Calculated properties

Formula; Space group; System; Method; E(ε) − E(0) [meV per atom]; Direction-averaged in-plane stress σip (positive for tension) [GPa]
wurtzite ZnS; P63mc; +3% biaxial strain in the (0001) plane, other dimensions held; Stillinger-Weber (force field); 16.97; 4.548